Calculated properties

r²SCAN+rVV10 run on La8Ir3Te4Se in R-3m finished: field gradient Vzz (Ir) = -8.74 ×10²¹ V/m², field gradient's asymmetry (Ir) = 0.43, quadrupole coupling size (Ir) = 172 MHz, highest NQR line (Ir) = 88.8 MHz
r²SCAN+rVV10 run on AuSbTe2 in R-3m, 197Au Mössbauer spectrum finished: quadrupole splitting (Au) = 0.22 mm/s, field gradient Vzz (Au) = 2.10 ×10²¹ V/m², field gradient's asymmetry (Au) = 0.00
r²SCAN+rVV10 run on TiN(001) on Y-ended YB2(0001) (aluminium diboride structure) (remark: this method failed its lab check) finished: contact angle = 66 degrees
r²SCAN+U run on gillespite-type CaCrSi4O10, T = 300 K finished: median speed (heat carriers along the worst direction) = 1.8 km/s
r²SCAN run on Zn2Ti3O8 in C2/m finished: hole polaron mass = 5.4 m_e
r²SCAN run on Sc8IrAu2 in C2/m finished: quadrupole coupling size (Au) = 257 MHz, highest NQR line (Au) = 134 MHz
r²SCAN+rVV10 run on K3IrBr6 in P2_1/c, Ir-193 Moessbauer spectrometry finished: quadrupole splitting (Ir) = 0.27 mm/s, field gradient Vzz (Ir) = 1.76 ×10²¹ V/m², field gradient's asymmetry (Ir) = 0.20
r²SCAN run on CsKHgO2 in I4mm finished: field gradient Vzz (Hg) = -80.8 ×10²¹ V/m², field gradient's asymmetry (Hg) = 0.00, quadrupole coupling size (Hg) = 756 MHz, highest NQR line (Hg) = 378 MHz
r²SCAN + spin-orbit coupling run on NiPtCu in P4/nmm finished: orbital moments (spins along c, Pt) = 0.039 μB, orbital moments (spins along a, Ni) = 0.042 μB, orbital moments (spins along a, Pt) = 0.046 μB
r²SCAN with HSE06 band edges run on Ag2GaBO4 in I-4, Mg_Ga center, in equilibrium with the competing phases the host would decompose into (remark: further charges may be stable) finished: formation energy with Fermi level at valence band top (charge 0) = 0.62 eV
r²SCAN with HSE06 band edges run on TiSn9O20 in C2/m, V_Ti center finished: unpaired electrons (charge +4) = 2
r²SCAN + spin-orbit coupling run on Cs2KCrBr6 in Fm-3m finished: orbital moments (spins along [1 1 −1], Br) = 0.002 μB, orbital moments (spins along [1 −1 0], Br) = 0.002 μB
r²SCAN with HSE06 band edges run on BaNiO2 in Cmcm, K_Ba center, in the growth limit that most favours this defect (remark: further charges may be stable) finished: formation energy with Fermi level in mid gap = -0.45 eV
r²SCAN + spin-orbit coupling run on Ag2Cr2RhS6 in C2/m finished: magnetic anisotropy constant = 0.31 MJ/m³, magnetic anisotropy energy = 0.21 meV per magnetic atom, magnetic anisotropy field = 2.9 T, magnetic hardness parameter = 2.37, bound on the energy product = 14 kJ/m³
r²SCAN run on MgIrCu in Imma, Ir-193 Moessbauer spectrometry finished: quadrupole splitting (Ir) = -4.12 mm/s, field gradient Vzz (Ir) = -26.6 ×10²¹ V/m², field gradient's asymmetry (Ir) = 0.11
r²SCAN+rVV10 run on CsHg2AlS4 in I222 finished: field gradient Vzz (Hg) = -68.7 ×10²¹ V/m², field gradient's asymmetry (Hg) = 0.05